{"compound": "SrInSn", "space_group": "P63/mmc", "method": "MACE-MPA-0 (machine-learned potential)", "C44 [GPa]": 26.97, "Poisson's ratio from the Hill-averaged bulk and shear moduli": 0.235, "polycrystalline longitudinal elastic wave velocity v_l [km/s]": 3.404, "polycrystalline transverse sound velocity [km/s]": 2.004, "Debye temperature Θ_D from the average sound velocity [K]": 209.8}